{"compound": "rearranged form of amorphous SiO2 with OH", "system": "recoil ejection of Si(OH) from the surface, kick along the outward normal to the group Si(OH) as a whole, which has 3 Si-O bonds to the surface and whose Si lies 1.69 Å below the highest atom, 1.45 nm² cell at 0 K", "method": "PBEsol on r2SCAN geometries", "remark": "not checked against measurements; a learned potential made the glass", "energy cost of removing a neutral Si(OH) group with both fragment and surface held rigid [eV]": 15.79}